With ωB97M-V/C-PCM//B3LYP-D4, we obtain for the reaction CH<sub>3</sub>COOH + Ta(O)(OH)<sub>2</sub>(OTa(O)(OH)<sub>2</sub>) → Ta(O)(OH)<sub>2</sub>(OC(O)(CH<sub>3</sub>)) + Ta(O)(OH)<sub>3</sub> in aqueous solution (undissociated molecules at 1 mol/L in pure water, no explicit solvent) (remark: checked against only a few measurements) a Gibbs energy of reaction at 25 °C of 33.0 kJ/mol.
Calculations on the aqueous reaction H2O + H8O6Si4 (SMILES O[Si]1(O)O[SiH2]O[SiH2]O[SiH2]O1) → Si(OH)3(OSiH2OSiH2OSiH2OH) (undissociated molecules at 1 mol/L in pure water, no explicit solvent) with r2SCAN-D4/SMD//B3LYP-D4 (remark: checked against only a few measurements) yield a Gibbs energy of reaction at 25 °C of 25.2 kJ/mol.
Calculations on the reaction SiF(NH<sub>2</sub>)<sub>2</sub>(NHSiH<sub>3</sub>) + H<sub>2</sub>O → SiH<sub>3</sub>(NH<sub>2</sub>) + SiF(OH)(NH<sub>2</sub>)<sub>2</sub> in aqueous solution (undissociated molecules at 1 mol/L in pure water, no explicit solvent) with DLPNO-CCSD(T)/CBS//B3LYP-D4 plus ωB97M-V/SMD solvation (remark: checked against only a few measurements) yield a Gibbs energy of reaction at 25 °C of -38.2 kJ/mol.
With r2SCAN-D4/SMD//B3LYP-D4, we obtain for the aqueous reaction H3PO4 + H4O4Si2 (SMILES O[Si]1(O)O[SiH2]O1) → Si(OH)2(OSiH2OH)(OP(O)(OH)2) (undissociated molecules at 1 mol/L in pure water, no explicit solvent) (remark: checked against only a few measurements) a Gibbs energy of reaction at 25 °C of -86.8 kJ/mol.